Calculated properties

crystal; symmetry; theory; mean electron mass [m_e]
SrMnTeO6; P312; TASK; 2.22